AlGa3O6 (Cm) | PET-OMAD-S (machine-learned potential) | energy of mixing ΔE_mix (reference states: Ga2O3 and Al2O3, both in space group C2/m) -3.768 meV atom⁻¹